vacant O site in amorphous InGaZnO4 (270 K/ps quench), N = 168 atoms, sample 8 / HSE06 + transition-state theory with r2SCAN prefactors (remark: a learned potential made the glass; not checked against measurements; corrected for the glass's own relaxation) / Arrhenius activation energy of the defect diffusivity (q = +2, 100–400 °C): 1.13 eV
H_i in a-Ga-Zn-O (Ga:Zn = 1:2), N = 156 atoms, sample 5 / HISS + transition-state theory with r2SCAN prefactors (remark: a learned potential made the glass; the activation energy is too high, to judge by measurements) / Arrhenius activation energy of the defect diffusivity (q = +1, 100–400 °C): 1.26 eV / base-10 logarithm of the diffusivity prefactor D_0 in cm²/s in the +1 charge state, 100–400 °C: -2.5
interstitial H in amorphous In-Si oxide (In:Si = 14:1), mean over samples / HSE06 + transition-state theory with r2SCAN prefactors (remark: a learned potential made the glass; the activation energy is too high, to judge by measurements on In-Ga-Zn oxides) / Arrhenius activation energy of the defect diffusivity (q = +1, 100–400 °C): 1.21 eV